Within LDA, BiSbSe₃ (space group R3m) (at 8 GPa) is found to have a cell volume per atom of 23 Å³ per atom.
Within GGA-PBEsol, ordered Mg₀.₂Cd₀.₈O (space group Cm) (+1% uniaxial strain along [010]) is found to have a cell volume per atom of 15 Å³ per atom.